According to PBEsol, thorium impurity at the CSL Σ5 (310)[001] symmetric tilt boundary in fcc iridium (one solute atom per 0.94 nm²) (remark: the same calculation in r2SCAN missed its lab check) has a segregation energy at the preferred site with respect to the substitutional position in bulk Ir (negative = exothermic) of -3.90 eV.